Ti2Si(201) surface (I4/mcm, no. 140); PBEsol; surface energy per unit area 2.55 J/m^2
Sc4SeS4 (C2/m), (31-2) surface; r2SCAN; surface energy per unit area 0.55 J/m^2
Cd4BaGe2(301) surface (P42/mnm, no. 136); r2SCAN; surface energy per unit area 0.57 J/m^2
RhSbAs(001) surface (P21/c, no. 14); r2SCAN; surface energy per unit area 1.10 J/m^2
HfSc8N6(0001) surface (R-3, no. 148); r2SCAN; surface energy per unit area 1.59 J/m^2
L12 FeNi3 (Pm-3m), (110) surface; r2SCAN; surface energy per unit area 2.64 J/m^2
NiMg4Li3(310) surface (P4/mmm, no. 123), treated as non-magnetic; r2SCAN; surface energy per unit area 0.75 J/m^2
UMn (Fd-3m), (210) surface; PBEsol; surface energy per unit area 2.42 J/m^2
Zn3HoCa2(111) surface (P4/mmm, no. 123); r2SCAN; surface energy per unit area 0.95 J/m^2
Zr5N2(331) surface (C2/c, no. 15); r2SCAN; surface energy per unit area 2.08 J/m^2
Al6C3N2(0001) surface (R-3m, no. 166); r2SCAN+rVV10; surface energy per unit area 1.14 J/m^2
orthoferrite FeTbO3(120) surface; r2SCAN+U; surface energy per unit area 1.56 J/m^2
orthorhombic MgGeN2 (Pna21), (010) surface; r2SCAN+rVV10; surface energy per unit area 2.06 J/m^2
ZnBe3Ta2(20-21) surface (P63/mmc, no. 194); r2SCAN+rVV10; surface energy per unit area 2.92 J/m^2
WTaKO6(001) surface (Ima2, no. 46); r2SCAN; surface energy per unit area 0.68 J/m^2
Mg5Ag (Amm2), (113) surface; r2SCAN; surface energy per unit area 0.76 J/m^2
A15 V3Sb(210) surface (Pm-3n, no. 223); r2SCAN; surface energy per unit area 2.25 J/m^2
Cu2ZnSiTeSe3 (P1), (011) surface; r2SCAN; surface energy per unit area 0.39 J/m^2
Ag2InBS4 (I-4), (110) surface; r2SCAN; surface energy per unit area 0.38 J/m^2
FeCuO3(2-1-13) surface (R-3, no. 148); r2SCAN; surface energy per unit area 1.08 J/m^2
ZrBi (Cmcm), (041) surface; r2SCAN; surface energy per unit area 0.84 J/m^2
BiLa2Te5(001) surface (Amm2, no. 38); r2SCAN+rVV10; surface energy per unit area 0.18 J/m^2
In4Sb3Se (I-42m), (213) surface; r2SCAN+rVV10; surface energy per unit area 0.42 J/m^2
ordered Mg0.2Cd0.8Te(001) surface (I-4m2, no. 119); r2SCAN+rVV10; surface energy per unit area 0.45 J/m^2